DFT results

With evGW0, we obtain for rock-salt silver bromide (at the r²SCAN equilibrium geometry) a theoretical minimum direct band gap of 4.32 eV. Experiment gives AgBr (phase not stated) a smallest direct gap of 4.44 eV (4.2 K, exciton peak plus binding energy, optical absorption).